r2SCAN meta-GGA gives an O atom (bonded to 1 In, 1 Ga and 1 Zn; 2.48 Å from the defect) at an O vacancy holding one H (charge -1; as H on metal; the missing O was bonded to 3 Ga; nearest metals Ga at 1.5 Å, Ga at 1.6 Å, Ga at 2.1 Å, Ga at 2.7 Å and Ga at 3.4 Å) in amorphous In-Ga-Zn-O (In:Ga:Zn = 1:4:1) (remark: such values missed their lab check; a learned potential made the glass; metals trap two of the electrons, and in HSE06 such forms are almost never as stable as charge +1) a ¹⁷O C_Q of 4.90 MHz and a η_Q of 0.42.
r2SCAN meta-GGA predicts that an O atom (bonded to 2 In and 1 Zn; to 2 In and 2 Zn without the defect; 2.68 Å from the defect) at an O vacancy (charge 0; the missing O was bonded to 1 In and 3 Zn; nearest metals In at 1.7 Å, Zn at 1.7 Å, Zn at 1.7 Å, Zn at 2.6 Å and Zn at 3.3 Å) in In-Zn-O in the amorphous phase (In:Zn at. ratio 1:1) (remark: such values missed their lab check; a learned potential made the glass) has a ¹⁷O C_Q of 3.90 MHz and a η_Q of 0.04.
LAK on r²SCAN geometries gives an O atom (bonded to 1 In, 1 Ga and 1 Zn at 1.83 to 2.13 Å) in low-density a-InGaZnO₄ model with ρ = 4.75 g·cm⁻³ (no defects, quench #5) (remark: such values missed their lab check; a learned potential made the glass; the sign means little, as η is near 1) a ¹⁷O C_Q of -2.97 MHz.
r2SCAN meta-GGA gives an O atom (bonded to 1 Ga and 2 Zn; 3.65 Å from the defect) at interstitial H (charge -1; as a hydroxyl; nearest metals Ga at 2.4 Å, In at 2.7 Å, In at 2.8 Å, Zn at 3.0 Å and In at 3.0 Å) in amorphous In-Ga-Zn-O (In:Ga:Zn = 1:1:2) (remark: such values missed their lab check; a learned potential made the glass; it may ionize in a larger cell; metals trap two of the electrons, and in HSE06 such forms are almost never as stable as charge +1; includes a lasting rearrangement of the glass) a ¹⁷O C_Q of 3.53 MHz and a η_Q of 0.62.
r2SCAN meta-GGA gives an O atom (bonded to 4 In; 3.84 Å from the defect) at an O vacancy holding two H (charge 0; as two H on metals; the missing O was bonded to 4 In; nearest metals In at 2.0 Å, In at 2.2 Å, In at 2.3 Å, In at 2.6 Å and In at 3.7 Å) in In₂O₃ with an amorphous structure (remark: such values missed their lab check; a learned potential made the glass) a ¹⁷O C_Q of -2.40 MHz and a η_Q of 0.45.
HSE06 on r²SCAN geometries gives an O atom (bonded to 1 Ga and 3 Zn; 3.26 Å from the defect) at interstitial H (charge -1; as H on metal; nearest metals Zn at 1.6 Å, Zn at 1.7 Å, Zn at 3.2 Å, Zn at 3.2 Å and Zn at 3.2 Å) in Ga-Zn-O in the amorphous phase (Ga:Zn at. ratio 1:5) (remark: such values missed their lab check; a learned potential made the glass; usually not the lowest form at this charge) a ¹⁷O C_Q of 2.65 MHz.
HSE06 on r²SCAN geometries predicts that an O atom (bonded to 4 In; 2.63 Å from the defect) at interstitial H (charge -1; as a hydroxyl; nearest metals In at 2.4 Å, In at 2.6 Å, In at 2.6 Å, In at 2.9 Å and In at 3.0 Å) in In-Zn-O in the amorphous phase (In:Zn at. ratio 5:1) (remark: such values missed their lab check; a learned potential made the glass; it may ionize in a larger cell; metals trap two of the electrons, and in HSE06 such forms are almost never as stable as charge +1; includes a lasting rearrangement of the glass) has a ¹⁷O C_Q of -2.75 MHz.
HSE06 on r²SCAN geometries predicts that an O atom (bonded to 2 In and 1 Ga; 3.28 Å from the defect) at interstitial H (charge +1; as a hydroxyl; nearest metals In at 2.6 Å, In at 2.7 Å, In at 2.8 Å, Ga at 2.9 Å and In at 3.5 Å) in In-Ga-O in the amorphous phase (In:Ga at. ratio 3:1) (remark: such values missed their lab check; a learned potential made the glass) has a ¹⁷O C_Q of 5.87 MHz.
LAK on r²SCAN geometries gives an O atom (bonded to 3 Ga; 2.85 Å from the defect) at an O vacancy holding two H (charge 0; as two H on metals; the missing O was bonded to 3 Ga; nearest metals Ga at 1.6 Å, Ga at 1.8 Å, Ga at 2.7 Å, Ga at 2.8 Å and Ga at 3.4 Å) in amorphous Ga2O3 (remark: such values missed their lab check; a learned potential made the glass) a ¹⁷O C_Q of 5.93 MHz.
r2SCAN meta-GGA gives an O atom (bonded to 3 In and 1 Ga; 3.56 Å from the defect) at interstitial H (charge -1; as a hydroxyl; nearest metals In at 2.7 Å, In at 2.7 Å, In at 3.0 Å, In at 3.3 Å and In at 3.5 Å) in amorphous In-Ga-Zn-O (In:Ga:Zn = 3:1:1) (remark: such values missed their lab check; a learned potential made the glass; it may ionize in a larger cell; metals trap two of the electrons, and in HSE06 such forms are almost never as stable as charge +1) a ¹⁷O C_Q of -2.47 MHz and a η_Q of 0.71.
r2SCAN meta-GGA predicts that an O atom (bonded to 4 In at 2.09 to 2.42 Å) in amorphous In-Ga-Zn-O (In:Ga:Zn = 3:2:1) (no defects, quench #1) (remark: such values missed their lab check; a learned potential made the glass) has a ¹⁷O C_Q of 3.07 MHz and a η_Q of 0.57.
r2SCAN meta-GGA gives an O atom (bonded to 2 In, 1 Ga and 1 Zn; 3.36 Å from the defect) at interstitial H (charge +1; as a hydroxyl; nearest metals Zn at 2.5 Å, Zn at 2.7 Å, Zn at 2.8 Å, In at 2.9 Å and Ga at 3.6 Å) in amorphous In-Ga-Zn-O (In:Ga:Zn = 4:2:3) (remark: such values missed their lab check; a learned potential made the glass) a ¹⁷O C_Q of 1.47 MHz and a η_Q of 0.84.
LAK on r²SCAN geometries predicts that an O atom (bonded to 1 In and 3 Zn; 3.39 Å from the defect) at an O vacancy holding one H (charge -1; as H on metal; the missing O was bonded to 1 In and 3 Zn; nearest metals Zn at 2.0 Å, Zn at 2.1 Å, Zn at 2.4 Å, In at 2.5 Å and Zn at 3.1 Å) in In-Zn-O in the amorphous phase (In:Zn at. ratio 1:3) (remark: such values missed their lab check; a learned potential made the glass; it may ionize in a larger cell; metals trap two of the electrons, and in HSE06 such forms are almost never as stable as charge +1; includes a lasting rearrangement of the glass) has a ¹⁷O C_Q of 2.05 MHz.
LAK on r²SCAN geometries predicts that an O atom (bonded to 1 In and 2 Ga; 3.19 Å from the defect) at interstitial H (charge -1; as a hydroxyl; nearest metals Ga at 2.4 Å, Zn at 2.7 Å, Ga at 2.9 Å, In at 3.1 Å and In at 3.2 Å) in amorphous In-Ga-Zn-O (In:Ga:Zn = 1:3:2) (remark: such values missed their lab check; a learned potential made the glass; metals trap two of the electrons, and in HSE06 such forms are almost never as stable as charge +1; includes a lasting rearrangement of the glass) has a ¹⁷O C_Q of 2.48 MHz.
LAK on r²SCAN geometries predicts that an O atom (bonded to 1 In and 2 Ga; 3.69 Å from the defect) at an O vacancy holding two H (charge 0; as two H on metals; the missing O was bonded to 4 Ga; nearest metals Ga at 1.6 Å, Ga at 2.1 Å, Ga at 2.3 Å, Ga at 2.3 Å and Ga at 3.2 Å) in In-Ga-O in the amorphous phase (In:Ga at. ratio 1:2) (remark: such values missed their lab check; a learned potential made the glass) has a ¹⁷O C_Q of 4.49 MHz.
LAK on r²SCAN geometries predicts that an O atom (bonded to 1 In and 3 Zn; 3.91 Å from the defect) at interstitial H (charge +1; as a hydroxyl; nearest metals Zn at 2.4 Å, Zn at 2.4 Å, Zn at 2.4 Å, Zn at 2.5 Å and Zn at 2.5 Å) in In-Zn-O in the amorphous phase (In:Zn at. ratio 1:5) (remark: such values missed their lab check; a learned potential made the glass) has a ¹⁷O C_Q of 2.22 MHz.
HSE06 on r²SCAN geometries gives an O atom (neighbours Ga at 1.88 Å (which has 4 O), Zn at 1.94 Å (4 O), In at 2.22 Å (5 O), In at 2.52 Å (6 O); 2.63 Å from the defect) at an O vacancy holding one H (charge +1; as H on metal; the missing O was bonded to 2 In, 1 Ga and 1 Zn; nearest metals Ga at 2.0 Å, Zn at 2.2 Å, In at 2.4 Å, In at 2.6 Å and In at 2.8 Å) in amorphous In-Ga-Zn-O (In:Ga:Zn = 4:1:1) (remark: such values missed their lab check; a learned potential made the glass; the sign means little, as η is near 1) a ¹⁷O C_Q of 3.47 MHz and a η_Q of 0.83.
r2SCAN meta-GGA gives an O atom (bonded to 1 In, 1 Ga and 2 Zn; 2.89 Å from the defect) at an O vacancy holding one H (charge +1; as H on metal; the missing O was bonded to 2 In, 1 Ga and 1 Zn; nearest metals Zn at 2.0 Å, In at 2.1 Å, Ga at 2.3 Å, In at 2.5 Å and Zn at 3.2 Å) in amorphous In-Ga-Zn-O (In:Ga:Zn = 3:1:2) (remark: such values missed their lab check; a learned potential made the glass) a ¹⁷O C_Q of -2.01 MHz and a η_Q of 0.21.
r2SCAN meta-GGA gives an O atom (bonded to 2 In and 2 Ga at 1.92 to 2.44 Å) in amorphous In-Ga-Zn-O (In:Ga:Zn = 2:1:2) (no defects, quench #1) (remark: such values missed their lab check; a learned potential made the glass) a ¹⁷O C_Q of 2.63 MHz and a η_Q of 0.47.
r2SCAN meta-GGA gives an O atom (bonded to 1 In and 3 Zn; 2.27 Å from the defect) at interstitial H (charge -1; as a hydroxyl; nearest metals Zn at 2.4 Å, Zn at 2.5 Å, In at 2.5 Å, Zn at 2.5 Å and In at 2.9 Å) in amorphous In-Ga-Zn-O (In:Ga:Zn = 5:1:6) (remark: such values missed their lab check; a learned potential made the glass; metals trap two of the electrons, and in HSE06 such forms are almost never as stable as charge +1; includes a lasting rearrangement of the glass) a ¹⁷O C_Q of -1.70 MHz and a η_Q of 0.67.
r2SCAN meta-GGA gives an O atom (bonded to 4 In; 3.42 Å from the defect) at an O vacancy (charge +2; the missing O was bonded to 3 In; nearest metals In at 2.2 Å, In at 2.2 Å, In at 2.8 Å, In at 3.3 Å and In at 3.6 Å) in amorphous In-Zn oxide (In:Zn = 2:1) (remark: such values missed their lab check; a learned potential made the glass; includes a lasting rearrangement of the glass) a ¹⁷O C_Q of -1.95 MHz and a η_Q of 0.24.
LAK on r²SCAN geometries predicts that an O atom (bonded to 3 Ga; 1.87 Å from the defect) at interstitial H (charge +1; as a hydroxyl; nearest metals Ga at 2.4 Å, Ga at 2.4 Å, Ga at 2.7 Å, Ga at 2.8 Å and Ga at 3.2 Å) in amorphous In-Ga-Zn-O (In:Ga:Zn = 1:2:1) (remark: such values missed their lab check; a learned potential made the glass; includes a lasting rearrangement of the glass; the sign means little, as η is near 1) has a ¹⁷O C_Q of -4.53 MHz.
HSE06 on r²SCAN geometries gives an O atom (bonded to 2 In, 1 Ga and 1 Zn; 3.85 Å from the defect) at interstitial H (charge -1; as H on metal; nearest metals In at 1.8 Å, Ga at 2.4 Å, In at 2.6 Å, In at 3.2 Å and Zn at 3.4 Å) in amorphous In-Ga-Zn-O (In:Ga:Zn = 2:1:1) (remark: such values missed their lab check; a learned potential made the glass; usually not the lowest form at this charge; includes a lasting rearrangement of the glass) a ¹⁷O C_Q of 1.95 MHz.
r2SCAN meta-GGA gives an O atom (neighbours Ga at 1.85 Å (which has 4 O), Ga at 1.88 Å (3 O), Zn at 2.18 Å (5 O); 2.71 Å from the defect) at an O vacancy (charge 0; the missing O was bonded to 3 Ga; nearest metals Ga at 1.5 Å, Ga at 1.9 Å, Ga at 2.5 Å, Ga at 3.1 Å and Ga at 3.5 Å) in Ga-Zn-O in the amorphous phase (Ga:Zn at. ratio 5:1) (remark: such values missed their lab check; a learned potential made the glass; the sign means little, as η is near 1) a ¹⁷O C_Q of 3.71 MHz and a η_Q of 0.96.
HSE06 on r²SCAN geometries gives an O atom (bonded to 2 In, 1 Ga and 1 Zn; 2.70 Å from the defect) at interstitial H (charge -1; as H on metal; nearest metals Ga at 1.7 Å, Zn at 1.7 Å, In at 3.0 Å, Ga at 3.0 Å and In at 3.2 Å) in amorphous In-Ga-Zn-O (In:Ga:Zn = 2:2:1) (remark: such values missed their lab check; a learned potential made the glass; usually not the lowest form at this charge; includes a lasting rearrangement of the glass; the sign means little, as η is near 1) a ¹⁷O C_Q of 1.80 MHz.
HSE06 on r²SCAN geometries gives an O atom (bonded to 1 Ga and 2 Zn at 1.81 to 1.94 Å) (the higher in coupling of 2 such) in Ga-Zn-O in the amorphous phase (Ga:Zn at. ratio 1:2) (no defects, quench #1) (remark: such values missed their lab check; a learned potential made the glass) a ¹⁷O C_Q of 5.01 MHz.
LAK on r²SCAN geometries gives an O atom (bonded to 1 In, 1 Ga and 1 Zn; to 1 In and 2 Ga without the defect; 1.71 Å from the defect) at interstitial H (charge +1; as a hydroxyl; nearest metals Ga at 2.4 Å, In at 2.6 Å, In at 2.9 Å, Zn at 3.0 Å and Ga at 3.1 Å) in amorphous In-Ga-Zn-O (In:Ga:Zn = 2:3:1) (remark: such values missed their lab check; a learned potential made the glass; includes a lasting rearrangement of the glass) a ¹⁷O C_Q of 3.15 MHz.
r2SCAN meta-GGA gives an O atom (bonded to 2 Ga and 1 Zn; 3.92 Å from the defect) at interstitial H (charge +1; as a hydroxyl; nearest metals Zn at 2.2 Å, Zn at 2.4 Å, Zn at 2.5 Å, Ga at 2.7 Å and Zn at 2.9 Å) in Ga-Zn-O in the amorphous phase (Ga:Zn at. ratio 2:1) (remark: such values missed their lab check; a learned potential made the glass) a ¹⁷O C_Q of 4.85 MHz and a η_Q of 0.83.